r2SCAN+rVV10 gives NaBeF3 (C222_1) a net spin moment of 0.0 μB per atom.

PBEsol, Reuss's bound at 300 K gives Ho2SbTe (P-6m2) a bulk modulus in the Reuss approximation at 300 K calculated with the PBEsol functional of 64 GPa.

r2SCAN predicts that Pb2GaNbO6 (R3) has a net spin moment of 0.0 μB per atom.

r2SCAN+rVV10 with independent particles and HSE06's gap predicts that InSBr (Pmmn) has a high-frequency dielectric constant ε_∞ in the independent-particle approximation of 5.36, a polarization-dependent absorption edge shift of 0.53 eV, a photovoltaic efficiency limit for an absorber thickness of 500 nm of 3.6 % and an optical absorption coefficient α at 589 nm of 0.00 per μm.

r2SCAN predicts that LiSc2CF3 (P6_3/mmc) has a net spin moment of 0.0 μB per atom.

perturbation theory (r2SCAN) predicts that LuAgTe2 (P3m1) (temperature: 300, bands: hse06, carriers: electrons, doping: 19) has an ε_∞ (AMSET input) of 8.7.

r2SCAN gives Tl3SbO3 (P6_3) a D_calc of 7.23 g cm⁻³ and a crystal binding energy relative to isolated atoms of 3.42 eV/atom.

r2SCAN predicts that LaYAc2Sb2 (P-4m2) has a line resistivity at 8 nm linewidth and 300 K (square cross-section, r2SCAN) of 115.0 uOhm cm.

r2SCAN gives LaTh2BiSb2 (P-3m1) a D_calc of 8.63 g cm⁻³, an energy relative to the most stable decomposition products of 28 meV per atom, a crystal binding energy relative to isolated atoms of 5.01 eV/atom and a DOS at E_F of 0.61 per eV per atom.

r2SCAN gives LiMgF3 (P-1) an E_form of -3.5 eV/atom.

r2SCAN+rVV10 gives Cs2PdI3Cl3 (R3m) a volume per atom of 35 Å^3/atom.

r2SCAN predicts that ZnBe(SeCN)4 (P-4) has a high-frequency relative permittivity of 3.00, a frequency of the lowest Γ-point optical mode of 52 cm-1 and an ω_max(Γ) with LO–TO splitting of 2219 cm-1.

r2SCAN+rVV10 gives BaBiO2Cl (Cmcm) a volume per atom of 22 Å^3/atom.

r2SCAN+rVV10 predicts that KAsF6 (R3m) has an ε_s of 4.

r2SCAN+rVV10 gives NaTiNSe (Pmmn) a net spin moment of 0.0 μB per atom.

r2SCAN, for the best-conducting or the mean polarisation predicts that LiCuAl (Pnma) (wavelength: 633, thickness: 10) has a lowest plasmon energy (best-conducting or mean polarization) of 14.59 eV.